DFT results

amorphous TiSi2O6, one Ar atom, at one cell's bottleneck, in a ring of 3 Ti, 4 Si and 7 O atoms, centred 2.19 Å from the nearest atom of the undisturbed glass, closest contact Ar to O 2.59 Å by PBE0-D3(BJ) on r2SCAN+rVV10 geometries (remark: not checked against measurements; a learned potential made the glass; counted from a lower form of the glass) => diffusion barrier (highest point on the lowest-barrier path through the glass, relative to the lowest-energy site) 1.49 eV
vitreous La₂Si₂O₇, one Ne atom by r2SCAN on r2SCAN+rVV10 geometries (remark: not checked against measurements; a learned potential made the glass; in some cells the energy may include a settling of the glass, or the top is approximate, as no saddle converged, or the gas only turns or shifts at the saddle, or counted from a lower form of the glass, or a structure isn't fully relaxed) => overall diffusion barrier along the optimal minimum-energy path (MEP) through the glass, referenced to the lowest-energy site (5-cell median) 1.45 eV